DFT results

With AM05, we obtain for Bi2O2S (space group Pnnm) (at 16 GPa) a volume of 15.3 Å³ per atom.
With SevenNet-0 (machine-learned potential), we obtain for NaScO2 (space group R-3m) (at 12 GPa) (remark: doubtful: it relaxed to a cell whose proportions differ from the given one's by over 8%) a volume of 13.8 Å³ per atom.
Calculations on Cu2SnSiO6 (space group Pmm2) with HSE06 (remark: not the ground state) yield a volume of 13.2 Å³ per atom.
With PET-MAD-S 1.6 (machine-learned potential), we obtain for Au2HgGeTe4 (space group I-42m) (-0.5% uniaxial strain along [100]) a volume of 31.7 Å³ per atom.
Calculations on Ti2NiAu (space group P4mm) (-1.2% biaxial strain in the (100) plane) with r2SCAN yield a volume of 15.0 Å³ per atom.
Calculations on CsNaK4I6 (space group C2/m) with PET-OMAD-S+D3(BJ) (machine-learned potential) yield a volume of 39.9 Å³ per atom.
Calculations on CaNbO3 (space group Imma) with MACE-MPA-0 (machine-learned potential) yield a volume of 12.7 Å³ per atom.
Calculations on HCdOF (space group Pnma) with SevenNet-l3i5 (machine-learned potential) yield a volume of 12.8 Å³ per atom.
Calculations on YScIn2N4 (space group P4/mmm) (+3.6% biaxial strain in the (001) plane) with rSCAN yield a volume of 13.5 Å³ per atom.
With MACE-MPA-0 (machine-learned potential), we obtain for magnesium carbodiimide (space group R-3m) a volume of 11.5 Å³ per atom.
With HSE06, we obtain for TaNi2Cu (space group Pmmm) a volume of 12.6 Å³ per atom.
With LDA, we obtain for RbTlTeSe4 (space group Cm) a volume of 28.5 Å³ per atom.
Calculations on B4PAsSb2 (space group R3m) with LDA yield a volume of 15.0 Å³ per atom.
Calculations on W2CrSe4Te2 (space group P3m1) (-3.6% uniaxial strain along [0001]) with rVV10 (remark: not the ground state; doubtful) yield a volume of 22.4 Å³ per atom.
Calculations on HfLi2 (space group P6/mmm) with PBEsol yield a volume of 18.2 Å³ per atom.
Calculations on Mo3Rh2Pt (space group P-6m2) with LDA yield a volume of 14.3 Å³ per atom.
Calculations on YScAl2N4 (space group R3m) (-2.4% biaxial strain in the (10-10) plane) with PBEsol yield a volume of 10.2 Å³ per atom.
With PBEsol, we obtain for Ag4Cu (space group I4/mmm) a volume of 15.6 Å³ per atom.
With r2SCAN+D3(BJ)-ATM, we obtain for BaLaZr2O5 (space group P4/mmm) a volume of 15.3 Å³ per atom.
Calculations on RbLiGeF6 (space group P312) with LAK yield a volume of 15.2 Å³ per atom.
With r2SCAN, we obtain for HfSc3Ni2 (space group Fmm2) a volume of 18.7 Å³ per atom.
With r2SCAN+D3(BJ), we obtain for SeS (space group P1) (remark: doubtful: it relaxed to a cell whose proportions differ from the given one's by over 8%) a volume of 26.0 Å³ per atom.
With r2SCAN, we obtain for Hf2FePd9 (space group P-3m1) (remark: not the ground state) a volume of 15.4 Å³ per atom.
Calculations on Ge3Si11 (space group R3m) (+1.6% uniaxial strain along [1-100]) with PET-OMat-S (machine-learned potential) yield a volume of 21.2 Å³ per atom.